First-principles data

Mo (Im-3m, #229), Cu-H pair (Cu on Mo's site and interstitial H), supercell, N_sites = 108
functional: RPBE on rescaled r²SCAN geometries
remark: not checked against measurements
binding energy of the lowest-energy configuration found (positive = attractive): 0.347 eV